We ran SevenNet-0+D3(BJ) (machine-learned potential) on the (001) surface of B20 CoSi in P213 (8.8 Å film) and found that its surface energy per unit area is 2.05 J m-2.
We ran MEAM (force field) on the Al$_{3}$Co(111) surface in Pm-3m, cubic (slab thickness = 10.9 Å) and found that its surface energy per unit area is 1.15 J m-2.
We ran r²SCAN+rVV10 on the (111) surface of L12 AlFe3 in Pm-3m (6.2 Å film) (remark: doubtful: it includes the strain energy of another functional's geometry) and found that its surface energy per unit area is 2.48 J m-2.
When the (111) surface of NiTi2 in Fm-3m (16.9 Å film) is calculated with PBE, the surface energy per unit area is 1.41 J m-2.
We ran PBE on the (11-20) surface of MoSiC2 in R3m (9.3 Å film) and found that its surface energy per unit area is 1.82 J m-2.
We ran PBEsol on the orthorhombic platinum silicide(001) surface (slab thickness = 11.8 Å) and found that its surface energy per unit area is 1.72 J m-2.
Experiment gives SiO2 (amorphous) a mean surface energy of 0.259 J/m² (296 K, heat of solution). We ran SevenNet-l3i5 (machine-learned potential) on the (110) surface of stishovite (SiO2) in P42/mnm (8.9 Å film) and found that its surface energy per unit area is 1.27 J m-2.
We ran PBEsol on the GST124(10-11) surface in R-3m, rhombohedral (slab thickness = 11.0 Å) and found that its surface energy per unit area is 0.35 J m-2.
When the (11-20) surface of La2ScFeO6 in P-6m2 (5.7 Å film) is calculated with PBE (remark: not the ground state), the surface energy per unit area is 0.56 J m-2.
Experiment gives Zr (α (hcp), P63/mmc) a mean surface energy of 1.9 J/m². When the fcc zirconium(001) surface (slab thickness = 9.1 Å) is calculated with LDA (remark: doubtful: it includes the strain energy of another functional's geometry), the surface energy per unit area is 1.63 J m-2.
We ran MEAM (force field) on the Fe$_{3}$Mn(11-20) surface in P-6m2, hexagonal (slab thickness = 6.1 Å) and found that its surface energy per unit area is 2.16 J m-2.
We ran r2SCAN on the (10-10) surface of ZrN in P63/mmc (11.0 Å film) (remark: doubtful: it includes the strain energy of another functional's geometry) and found that its surface energy per unit area is 1.71 J m-2.
We ran MACE-MPA-0 (machine-learned potential) on the FeMnLaGe$_{2}$(100) surface in I-4m2, tetragonal (slab thickness = 8.2 Å) and found that its surface energy per unit area is 1.24 J m-2.
When the (111) surface of fluorite-type PtAl2 in Fm-3m (6.8 Å film) is calculated with PBE (remark: doubtful: it includes the strain energy of another functional's geometry), the surface energy per unit area is 1.22 J m-2.
We ran PET-OMAD-S (machine-learned potential) on the NbTi$_{2}$N$_{3}$(001) surface in I4/mmm, tetragonal (slab thickness = 19.2 Å) and found that its surface energy per unit area is 1.32 J m-2.
When the Cd$_{3}$SeTe$_{2}$(100) surface in I-4m2, tetragonal (slab thickness = 9.0 Å) is calculated with PBEsol, the surface energy per unit area is 0.28 J m-2.
When the (11-20) surface of NaBiTe2 in R3m (7.9 Å film) is calculated with PET-OMAD-S (machine-learned potential), the surface energy per unit area is 0.16 J m-2.
We ran PET-MAD-S 1.6 (machine-learned potential) on the (11-20) surface of In2BAs3 in P3m1 (6.1 Å film) and found that its surface energy per unit area is 0.28 J m-2.
We ran WC on the Ge$_{2}$N$_{2}$O(010) surface in Cmc2$_{1}$, orthorhombic (slab thickness = 5.8 Å) (remark: doubtful: it includes the strain energy of another functional's geometry) and found that its surface energy per unit area is 1.58 J m-2.
When the NiCoFe$_{2}$(110) surface in P4/mmm, tetragonal (slab thickness = 4.1 Å) is calculated with EAM (force field), the surface energy per unit area is 1.66 J m-2.
We ran PBE on the Au$_{2}$RbCsSe$_{2}$(010) surface in Amm2, orthorhombic (slab thickness = 10.8 Å) and found that its surface energy per unit area is 0.14 J m-2.
When the MnP-type tungsten phosphide(001) surface in Pnma, orthorhombic (slab thickness = 6.3 Å) is calculated with SevenNet-l3i5 (machine-learned potential), the surface energy per unit area is 1.63 J m-2.
We ran PBE on a (10-10) slab of bromellite (beryllium oxide) (slab thickness = 9.3 Å) (remark: doubtful: it includes the strain energy of another functional's geometry) and found that its surface energy per unit area is 1.72 J m-2.
We ran PBEsol on the CoPtSi$_{4}$(11-20) surface in R-3m, rhombohedral (slab thickness = 7.7 Å) and found that its surface energy per unit area is 1.61 J m-2.
When the HgY(110) surface in Pm-3m, cubic (slab thickness = 15.6 Å) is calculated with WC (remark: doubtful: it includes the strain energy of another functional's geometry), the surface energy per unit area is 1.29 J m-2.
When the PtCs$_{2}$C$_{2}$(11-20) surface in P-3m1, trigonal (slab thickness = 8.6 Å) is calculated with PBEsol, the surface energy per unit area is 0.37 J m-2.
We ran MACE-MPA-0 (machine-learned potential) on the bismuth selenoiodide(010) surface in Pnma, orthorhombic (slab thickness = 8.4 Å) and found that its surface energy per unit area is 0.19 J m-2.
When the C16 CuAl$_{2}$(101) surface (slab thickness = 7.5 Å) is calculated with PBEsol, the surface energy per unit area is 1.31 J m-2.
When the barium(111) surface in Fm-3m, cubic (slab thickness = 3.6 Å) is calculated with WC (remark: doubtful: it includes the strain energy of another functional's geometry), the surface energy per unit area is 0.37 J m-2.
We ran WC on the CuMnAl$_{2}$(110) surface in P4/mmm, tetragonal (slab thickness = 8.0 Å) (remark: doubtful: it includes the strain energy of another functional's geometry) and found that its surface energy per unit area is 1.76 J m-2.
We ran LDA on the rock salt manganese(II) oxide(001) surface (slab thickness = 8.9 Å) (remark: not the ground state; doubtful: it includes the strain energy of another functional's geometry) and found that its surface energy per unit area is 1.10 J m-2.
We ran PBE on the zirconium digermanide(001) surface in Cmcm, orthorhombic (slab thickness = 5.7 Å) (remark: doubtful: it includes the strain energy of another functional's geometry) and found that its surface energy per unit area is 1.29 J m-2.